{"compound": "orthorhombic CoAl4", "space_group": "Cmmm", "system": "interstitial argon", "method": "DFT-r2SCAN", "partial atomic volume of a single added Ar atom [Å^3]": 26.6, "difference in total cell magnetic moment (with minus without one interstitial Ar atom) [μB]": 0.00}